Q: What does r²SCAN give for Ti substituting for Hf at the (110) twin boundary in monoclinic HfO2 (most stable site, charge 0, one solute atom per 1.15 nm²)?
A: The nearest O neighbour distance from the Ti solute is 1.85 Å, the QTAIM charge of the Ti solute is 2.34 e and the Voronoi polyhedral volume of the Ti solute atom is 8.7 Å3.